## an extra Mo atom in amorphous HfAl2O5, mean over cells' lowest sites
DD-PBE0 on r2SCAN geometries results
remark: not checked against measurements; a learned potential made the glass; charge or spin leaves the guest in some cells
transition level above valence band (+2/+1): 5.02 eV
transition level above valence band (+1/0): 5.07 eV

## 2H-WSe2 (space group No. 194), Au-for-W substitution
G₀W₀@r2SCAN + r2SCAN+rVV10 relaxation energies results
remark: spin-orbit coupling matters here, and is left out; less sure for a partly filled d or f shell; not converged with the cell's size; not checked against measurements
transition level above valence band (+1/0): 0.22 eV